{"formula": "PdTaNbS4Se2", "sg": "Cm, #8", "xc": "rev-vdW-DF2", "mean density of states in a window of roughly ±0.4 eV centred on EF [states/eV per atom]": 0.170, "mixing enthalpy with respect to C2/m PdTa2S4Se2 and C2/m PdNb2S4Se2 [meV/atom]": -0.240}
{"formula": "YScSn2", "sg": "Pm, #6", "xc": "r2SCAN", "mean density of states in a window of roughly ±0.4 eV centred on EF [states/eV per atom]": 0.548}
{"formula": "NbCo3", "sg": "Fmmm", "xc": "PBEsol+SOC", "mean density of states in a window of roughly ±0.4 eV centred on EF [states/eV per atom]": 1.239, "maximum atom-resolved spin moment [μ_B]": 0.909, "magnitude of the largest atomic orbital magnetic moment [μ_B]": 0.045}
{"formula": "In4NAs3", "sg": "Pmm2", "xc": "PBEsol", "mean density of states in a window of roughly ±0.4 eV centred on EF [states/eV per atom]": 0.075}
{"formula": "TiRh2Al3", "sg": "P4/mmm, #123", "xc": "optB88-vdW", "mean density of states in a window of roughly ±0.4 eV centred on EF [states/eV per atom]": 0.481}
{"formula": "Y2Mn4SnSi3", "sg": "Amm2, #38", "xc": "PBEsol", "mean density of states in a window of roughly ±0.4 eV centred on EF [states/eV per atom]": 0.646, "spin polarisation in the vicinity of the Fermi level [%]": -12.29, "shear modulus (VRH average) [GPa]": 58.90, "E_VRH [GPa]": 153.0, "highest Γ-point phonon frequency of the simulation cell [cm-1]": 415.4, "maximum atom-resolved spin moment [μ_B]": 1.868}
{"formula": "Cd4Cu4As3P", "sg": "I4mm, #107", "xc": "HISS", "mean density of states in a window of roughly ±0.4 eV centred on EF [states/eV per atom]": 0.174}
{"formula": "LuScIn2", "sg": "P4/mmm, #123", "xc": "r2SCAN", "mean density of states in a window of roughly ±0.4 eV centred on EF [states/eV per atom]": 0.730, "highest Γ-point phonon frequency of the simulation cell [cm-1]": 212.4, "mixing enthalpy with respect to P4/mmm ScIn and P4/mmm LuIn [meV/atom]": 6.355}
{"formula": "Fe6Ni3Si2Ge", "sg": "Imm2", "xc": "PBEsol", "mean density of states in a window of roughly ±0.4 eV centred on EF [states/eV per atom]": 0.852, "spin polarisation in the vicinity of the Fermi level [%]": -41.11, "shear modulus (VRH average) [GPa]": 56.03, "E_VRH [GPa]": 154.4, "highest Γ-point phonon frequency of the simulation cell [cm-1]": 332.1, "maximum atom-resolved spin moment [μ_B]": 2.542}
{"formula": "BaPbMo2O6", "sg": "Fm-3m, #225", "xc": "PBEsol", "mean density of states in a window of roughly ±0.4 eV centred on EF [states/eV per atom]": 0.388, "shear modulus (VRH average) [GPa]": 78.53, "E_VRH [GPa]": 208.7, "highest Γ-point phonon frequency of the simulation cell [cm-1]": 659.6, "Poisson's ratio (Voigt–Reuss–Hill average)": 0.328, "longitudinal sound velocity vl (polycrystalline) [km/s]": 6.102}
{"formula": "InGaAl2B2Sb6", "sg": "Cm, #8", "xc": "vdW-DF3-opt2", "mean density of states in a window of roughly ±0.4 eV centred on EF [states/eV per atom]": 0.083}
{"formula": "BaCo2O6", "sg": "P-31m, #162", "xc": "PBEsol+SOC", "mean density of states in a window of roughly ±0.4 eV centred on EF [states/eV per atom]": 0.543, "maximum atom-resolved spin moment [μ_B]": 1.109, "magnitude of the largest atomic orbital magnetic moment [μ_B]": 0.021}
{"formula": "HfMoGe", "sg": "Pnma, #62", "case": "under uniaxial strain of +1.5% in the [010] direction, other dimensions fixed", "xc": "HSE06", "mean density of states in a window of roughly ±0.4 eV centred on EF [states/eV per atom]": 0.324, "elastic strain energy [meV/atom]": 2.866, "σ_uniaxial (tensile > 0) [GPa]": 3.612}
{"formula": "VTa3Nb2C6", "sg": "P3m1", "xc": "r2SCAN", "mean density of states in a window of roughly ±0.4 eV centred on EF [states/eV per atom]": 0.359}
{"formula": "Ba3Fe2PbSe9", "sg": "P-3m1, #164", "xc": "r2SCAN", "mean density of states in a window of roughly ±0.4 eV centred on EF [states/eV per atom]": 0.570, "spin polarisation in the vicinity of the Fermi level [%]": 4.05, "elastic modulus C11 [GPa]": 57.48, "elastic modulus C12 [GPa]": 41.77, "elastic modulus C13 [GPa]": 30.10, "elastic modulus C33 [GPa]": 34.14}
{"formula": "Ca2ZnCd3Ga2Al2", "sg": "C2", "xc": "LDA", "mean density of states in a window of roughly ±0.4 eV centred on EF [states/eV per atom]": 0.351}
{"formula": "Nb2PtCu", "sg": "C2/m", "xc": "r2SCAN", "mean density of states in a window of roughly ±0.4 eV centred on EF [states/eV per atom]": 0.672, "highest Γ-point phonon frequency of the simulation cell [cm-1]": 259.2}
{"formula": "In4SnPb3", "sg": "C222, #21", "xc": "HSE06", "mean density of states in a window of roughly ±0.4 eV centred on EF [states/eV per atom]": 0.442, "mixing enthalpy with respect to I41/amd InSn and I41/amd InPb [meV/atom]": 2.172}
{"formula": "PtPdSe4", "sg": "P-1, #2", "xc": "r2SCAN", "mean density of states in a window of roughly ±0.4 eV centred on EF [states/eV per atom]": 0.307}
{"formula": "TiNb2", "sg": "P6_3/mmc, #194", "xc": "PBEsol", "mean density of states in a window of roughly ±0.4 eV centred on EF [states/eV per atom]": 1.200, "highest Γ-point phonon frequency of the simulation cell [cm-1]": 280.4}
{"formula": "TiAg2", "sg": "P6/mmm, #191", "xc": "HISS", "mean density of states in a window of roughly ±0.4 eV centred on EF [states/eV per atom]": 0.609, "highest Γ-point phonon frequency of the simulation cell [cm-1]": 215.1}
{"formula": "Y2Ag2Sn", "sg": "P2/m, #10", "xc": "r2SCAN", "mean density of states in a window of roughly ±0.4 eV centred on EF [states/eV per atom]": 0.631, "highest Γ-point phonon frequency of the simulation cell [cm-1]": 180.7}
{"formula": "ScIrRhAl", "sg": "I-4m2", "xc": "AM05", "mean density of states in a window of roughly ±0.4 eV centred on EF [states/eV per atom]": 0.231}
{"formula": "W2AgCuAl8", "sg": "P312", "xc": "LDA", "mean density of states in a window of roughly ±0.4 eV centred on EF [states/eV per atom]": 0.488}